First-principles data

a-InGaZnO4 (cooling rate 3 K/ps), O atom (bonded to 3 Ga; 3.56 Å from the defect) at an O vacancy holding one H (charge -1; as H on metal; the missing O was bonded to 1 In, 1 Ga and 2 Zn; nearest metals Ga at 1.2 Å, Ga at 1.7 Å, Ga at 2.8 Å, Zn at 3.0 Å and In at 3.3 Å); LAK on r2SCAN geometries (remark: such values missed their lab check; a learned potential made the glass; it may ionize in a larger cell; metals trap two of the electrons, and in HSE06 such forms are almost never as stable as charge +1); quadrupole coupling C_Q of ¹⁷O 3.38 MHz
the aqueous oxidation of the Si-Si bond of Si(SiH3)(PH2)(OH)-SiH3 (a cluster model of silicon with phosphorus) by H2O2, 3 further explicit waters, etchant at 1 mol/L, multistep oxidation; LC-ωPBE-D3(BJ)/SMD//B3LYP-D4 (remark: this method missed its lab check); Gibbs energy of the reactant complex relative to the separated reactants (25 °C) 27.5 kJ/mol; Gibbs energy of the first transition state relative to the separated reactants (Si-O forms and 2 H transfers, 25 °C) 114.0 kJ/mol; Gibbs energy of the intermediate relative to the separated reactants (adduct, 25 °C) 89.1 kJ/mol; Gibbs energy of the second transition state relative to the separated reactants (Si-O forms, Si-Si breaks, O-O breaks and 2 H transfers, 25 °C) 107.6 kJ/mol; Gibbs energy of the product complex relative to the separated reactants (25 °C) -499.9 kJ/mol
HF/a-HfO2 at 5.0 HF adsorbed per nm², with 6.7 OH per nm² before adsorption, reaction HF(g) → HF(surface, split or whole), periodic surface cell, 1.20 nm² in area; rev-vdW-DF2//r2SCAN+rVV10 (remark: not checked against measurements; a rebuilt layer, which a real surface needn't reach; one patch of a glass that a learned potential made); mean reaction energy (from zero up to this coverage) -1.30 eV; mean reaction energy (from 3.3 per nm² up to this coverage) -1.15 eV
an N dangling bond (backed by two Si) with added H near the interface of nitrided SiO2 on Si0.75Ge0.25(110) strained to Si, 0.2 Å into the Si0.75Ge0.25 from interface 2; HISS (remark: one site in one model; the defect moves or rebonds away from this site; a lower structure may be missing; the same calculation in HSE06 missed its lab check); binding energy (positive if bound) relative to a free H atom (charge 0 before and after) 3.51 eV; binding energy (positive if bound) relative to a free H atom (Fermi level at the VBM of Si0.75Ge0.25) 3.10 eV; binding energy (positive if bound) relative to a free H atom (Fermi level at mid-gap of Si0.75Ge0.25) 3.51 eV; binding energy (positive if bound) relative to a free H atom (Fermi level at the CBM of Si0.75Ge0.25) 3.51 eV
Si,C-codoped wurtzite Al0.67Sc0.33N with 8.33% of the cation sites occupied by Si and 8.33% of the anion sites by C, fully relaxed, single Al28Sc16Si4C4N44 SQS; r2SCAN+rVV10 (remark: not checked against measurements); lattice constant a 3.268 Å; lattice constant c 4.956 Å
cleavage of Rh(C2H4)2* into Rh(C2H4)* and C2H4* on MnP-type RhSi(011) terminated by Si (axis convention b < a < c); harmonic transition-state theory on rev-vdW-DF2 (remark: this method missed its lab check on barriers); log10 of the forward rate constant in s⁻¹ (200 °C) 4.4; log10 of the forward rate constant in s⁻¹ (300 °C) 6.0; log10 of the forward rate constant in s⁻¹ (400 °C) 7.2; log10 of the backward rate constant in s⁻¹ (300 °C, per site at unit coverages) 6.1
amorphous Al2O3 with 7.2 OH/nm², reaction iPrOH → OiPr* + H* (by O-H scission; iPrOH = isopropanol), 1.11 nm² of surface per supercell; r2SCAN+rVV10 (remark: one patch of a glass that a learned potential made; the product is barely a minimum; the slab has a lower form); length of the new H-O bond in the product 1.04 Å; length of the new O-Al bond in the product 1.79 Å
transition state of the gas-phase reaction Ru(cymene) + Si(NH2)4 → RuH(NHSi(NH2)3)(cymene), triplet path; second reactant: a molecular model of an amino group; surface modeled: silicon nitride; cymene: p-cymene; ωB97X-D3(BJ) (remark: another of the model's groups binds in the highest saddle, which may lie too low); H-N distance (breaking bond) 1.49 Å; H-N Mayer bond order (breaking bond) 0.35; Ru-H distance (forming bond) 1.65 Å; Ru-H Mayer bond order (forming bond) 0.60; Ru-N distance (forming bond) 2.04 Å; Ru-N Mayer bond order (forming bond) 0.58